First-principles data

| crystal | space group | case | method | γ_surf [J/m²] |
|---|---|---|---|---|
| MnNi6Ge | Fm-3m | (111) surface | DFT-r2SCAN | 1.89 |